compound; space group; system; theory; remark; net spin moment of the cell [μB]; largest spin moment on one atom [μB]
chalcopyrite cadmium silicon arsenide; I-42d; Fe_{Cd}, 1-in-8 replacement; DFT (PBEsol); -; 3.956; 3.012
BaTiV2O8; C2/m; neutral V-on-Ti antisite, 48-atom cell; DFT (PBEsol); -; 1; 0.653
Hf2ZrS4Se2; P3m1; I_{Se} (next to 3 Hf), 1-in-8 replacement; rVV10; doubtful; 0.273; 0.031
Rb2AgTaS4; P-1; P_{S}, 1-in-16 replacement; DFT (PBEsol); doubtful: it relaxed to a cell whose proportions differ from the given one's by over 8%; 1; 0.340